First-principles data

Boltzmann equation in the hybrid HSE06 predicts that PbBiMnO4 in P21/c (temperature: 300) has a HSE06 mean relative line width of the phonon modes at 300 K from the Peierls-Boltzmann equation of 5.58 % and a coherence (tunnelling) conductivity normalised to total κ_L at 300 K (HSE06 + BTE) of 35.86 %. Boltzmann equation in the hybrid HSE06 gives rubidium disilicate (Rb2Si2O5) in R-3 (temperature: 300) a HSE06 mean relative line width of the phonon modes at 300 K from the Peierls-Boltzmann equation of 9.69 %. Boltzmann equation in the hybrid HSE06 predicts that Ge2Se in Cmmm (temperature: 300) has a HSE06 mean relative line width of the phonon modes at 300 K from the Peierls-Boltzmann equation of 0.76 % and a coherence (tunnelling) conductivity normalised to total κ_L at 300 K (HSE06 + BTE) of 1.21 %. Boltzmann equation in the hybrid HSE06 predicts that nickel oxyhydroxide (NiO(OH)) in Pnma (temperature: 300) has a HSE06 mean relative line width of the phonon modes at 300 K from the Peierls-Boltzmann equation of 0.80 % and a coherence (tunnelling) conductivity normalised to total κ_L at 300 K (HSE06 + BTE) of 0.60 %. Boltzmann equation in the hybrid HSE06 gives KAgZnTe2 in Pnma (temperature: 300) a HSE06 mean relative line width of the phonon modes at 300 K from the Peierls-Boltzmann equation of 9.06 %. Boltzmann equation in the hybrid HSE06 predicts that spinel cobalt gallate (temperature: 300) has a HSE06 mean relative line width of the phonon modes at 300 K from the Peierls-Boltzmann equation of 1.57 % and a coherence (tunnelling) conductivity normalised to total κ_L at 300 K (HSE06 + BTE) of 3.55 %. Boltzmann equation in the hybrid HSE06 predicts that K2CuVSe2S2 in Fdd2 (temperature: 300) has a HSE06 mean relative line width of the phonon modes at 300 K from the Peierls-Boltzmann equation of 9.84 %.